Calculated properties

Task: estimate the AM05 result for TiNbRu2 (P4/mmm, #123).
Answer: formation energy per atom -0.4 eV/atom

Task: estimate the r²SCAN result for Rb4CrPtF12 (R-3m, #166) (remark: doubtful: it includes the strain energy of another functional's geometry).
Answer: formation energy per atom -2.7 eV/atom

Task: estimate the MACE-MPA-0 (machine-learned potential) result for AlGaO3 (R32, #155).
Answer: formation energy per atom -2.6 eV/atom

Q: What does PET-OMat-S (machine-learned potential) give for WVN2 (P3m1, #156)?
A: The formation energy per atom is -0.8 eV/atom.

Q: What does rev-vdW-DF2 give for ZnSnO2 (P4mm, #99)?
A: The formation energy per atom is -1.3 eV/atom.

Experiment gives WN (δ, WC-type, P-6m2) a formation enthalpy of -24.5 kJ/mol (298 K).
Q: What does PET-OMat-S (machine-learned potential) give for tungsten mononitride (P6_3mc, #186)?
A: The formation energy per atom is -0.2 eV/atom.

When AgCl (cerargyrite, Fm-3m) is measured, the formation enthalpy is -127.07 kJ/mol, or -0.65849 eV/atom (298 K).
Q: What does GGA-PBEsol give for AgCl (F-43m)?
A: The formation energy per atom is -0.5 eV/atom.

Task: estimate the GGA-PBE result for PtRu3GeSi3 (Pm) (remark: doubtful: it includes the strain energy of another functional's geometry).
Answer: formation energy per atom -0.5 eV/atom

Q: What does r²SCAN+rVV10 give for SnBiSbSe4 (R3m, #160)?
A: The formation energy per atom is -0.4 eV/atom.

Q: What does GGA-PBE give for CdSnGe2O7 (C2, #5) (remark: doubtful: it includes the strain energy of another functional's geometry)?
A: The formation energy per atom is -1.5 eV/atom.

Task: estimate the GGA-PBEsol result for FeNiB2 (Pmn2_1, #31).
Answer: formation energy per atom -0.4 eV/atom

Q: What does GGA-PBE give for Pb2ZnN2 (I4/mmm, #139) (remark: doubtful: it includes the strain energy of another functional's geometry)?
A: The formation energy per atom is 0.6 eV/atom.

Task: estimate the LDA result for Mg3SeTe2 (Imm2, #44).
Answer: formation energy per atom -0.9 eV/atom

Task: estimate the LDA result for ZrTi3Si4 (Pm, #6) (remark: doubtful: it includes the strain energy of another functional's geometry).
Answer: formation energy per atom -0.9 eV/atom

Task: estimate the GGA-PBEsol result for La2LuAlO6 (C2/m, #12) (remark: doubtful: it includes the strain energy of another functional's geometry).
Answer: formation energy per atom -3.5 eV/atom

Q: What does WC give for Ti2Co12P7 (P-6, #174) (remark: doubtful: it includes the strain energy of another functional's geometry)?
A: The formation energy per atom is -0.8 eV/atom.